{"compound": "SrMgCuSi₂", "space_group": "I-4m2", "method": "DFT-r2SCAN", "D_calc [g/cm3]": 3.915, "average nearest-neighbour interatomic distance [Å]": 2.648, "unit cell dimension a [Å]": 4.284, "unit cell dimension c [Å]": 10.71, "Cu-site bond length averaged over the 4 nearest neighbours [Å]": 2.606}
{"compound": "SrYAgSSe₂", "space_group": "Cmcm", "method": "DFT-r2SCAN", "D_calc [g/cm3]": 5.330, "average nearest-neighbour interatomic distance [Å]": 2.691, "unit cell dimension a [Å]": 4.160, "unit-cell edge length b [Å]": 13.65, "unit cell dimension c [Å]": 10.41, "Sr-site bond length averaged over the 11 nearest neighbours [Å]": 3.399}
{"compound": "Ta₄GeSi₇", "space_group": "Pmm2", "method": "DFT-r2SCAN", "D_calc [g/cm3]": 9.349, "average nearest-neighbour interatomic distance [Å]": 2.677, "unit cell dimension a [Å]": 3.281, "unit-cell edge length b [Å]": 6.562, "unit cell dimension c [Å]": 8.192, "Ta-site bond length averaged over the 10 nearest neighbours [Å]": 2.702}
{"compound": "NbBS", "space_group": "R-3m", "method": "r²SCAN+D3(BJ)", "D_calc [g/cm3]": 5.396, "average nearest-neighbour interatomic distance [Å]": 2.244, "unit cell dimension a [Å]": 3.193, "unit cell dimension c [Å]": 28.40, "S-site bond length averaged over the 3 nearest neighbours [Å]": 2.462}
{"compound": "Ta₃MnRh₄", "space_group": "I4/mmm", "method": "DFT-r2SCAN", "D_calc [g/cm3]": 13.78, "average nearest-neighbour interatomic distance [Å]": 2.745, "unit cell dimension a [Å]": 5.730, "unit cell dimension c [Å]": 7.410, "Mn-site bond length averaged over the 12 nearest neighbours [Å]": 2.785}
{"compound": "RbYIn2I6", "space_group": "R3", "method": "DFT-PBEsol", "D_calc [g/cm3]": 4.257, "average nearest-neighbour interatomic distance [Å]": 3.133, "unit cell dimension a [Å]": 8.464, "unit cell dimension c [Å]": 21.98, "first-shell ⟨d⟩ at the I site [Å]": 3.012}
{"compound": "InS", "space_group": "P-6m2", "method": "r²SCAN+D3(BJ)", "D_calc [g/cm3]": 4.620, "average nearest-neighbour interatomic distance [Å]": 2.521, "unit cell dimension a [Å]": 3.872, "unit cell dimension c [Å]": 16.27, "S-site bond length averaged over the 3 nearest neighbours [Å]": 2.521, "observed": "InS (Pnnm): density = 5.18 g/cm³"}
{"compound": "TaW₂Ru", "space_group": "Pm", "method": "DFT-r2SCAN", "D_calc [g/cm3]": 17.06, "average nearest-neighbour interatomic distance [Å]": 2.685, "unit cell dimension a [Å]": 2.784, "unit-cell edge length b [Å]": 4.425, "unit cell dimension c [Å]": 5.215, "cell angle beta (conventional cell) [degrees]": 100.2}